r²SCAN+rVV10 predicts that SbFeO3 [No. 160] (ε_[0001] = -0.75%, uniaxial) has an effective mass of electrons of 2.63 mₑ.